LaPdPtGe2 (I-4m2) by HSE12 -> calculated E_gap 0.0 eV
CoGa2O6 (Pnnm), at the lattice parameters of IrGa2O6 by DFT-HSE06 -> max. atomic spin moment ms 0.787 Bohr magnetons